Within SevenNet-0 (machine-learned potential), HgReO3 (space group Pm-3m) is found to have a stiffness matrix element C11 of 182.1 GPa, a stiffness matrix element C12 of 195.8 GPa and a stiffness matrix element C44 of 36.85 GPa.

Within PBEsol, Ag3ClF2 (space group I4/mmm) (remark: doubtful: the cell is unstable against strain in DFT) is found to have a stiffness matrix element C11 of 58.04 GPa, a stiffness matrix element C12 of 59.22 GPa, a stiffness matrix element C13 of 56.72 GPa, a stiffness matrix element C33 of 134.4 GPa and a stiffness matrix element C44 of -12.02 GPa.

Within PET-OMat-S (machine-learned potential), MoNi (space group P4/nmm) is found to have a stiffness matrix element C11 of 264.8 GPa, a stiffness matrix element C12 of 225.3 GPa, a stiffness matrix element C13 of 153.2 GPa, a stiffness matrix element C33 of 368.5 GPa and a stiffness matrix element C44 of -530.4 GPa.

Within r²SCAN, ordered Sr0.5Ca0.5 (space group Pm-3m) is found to have a stiffness matrix element C11 of 11.27 GPa, a stiffness matrix element C12 of 14.11 GPa and a stiffness matrix element C44 of 8.65 GPa.

Within EAM (force field), CsCl-type MgAu is found to have a stiffness matrix element C11 of 86.19 GPa, a stiffness matrix element C12 of 103.2 GPa and a stiffness matrix element C44 of 65.94 GPa.

NbWSe2Te2 (space group P-6m2) was studied in PBE+D3(BJ), where its stiffness matrix element C11 equals 66.83 GPa, its stiffness matrix element C12 equals 74.39 GPa, its stiffness matrix element C13 equals 20.93 GPa, its stiffness matrix element C33 equals 61.55 GPa and its stiffness matrix element C44 equals 22.50 GPa.

NaCl-type SnSe was studied in LDA (remark: doubtful), where its stiffness matrix element C11 equals 156.7 GPa, its stiffness matrix element C12 equals 14.61 GPa and its stiffness matrix element C44 equals 20.47 GPa.

Within PET-OMat-S (machine-learned potential), NiCuIn (space group P3m1) is found to have a stiffness matrix element C11 of 188.9 GPa, a stiffness matrix element C12 of 105.8 GPa, a stiffness matrix element C13 of 78.66 GPa, a stiffness matrix element C33 of 199.1 GPa and a stiffness matrix element C44 of 15.87 GPa.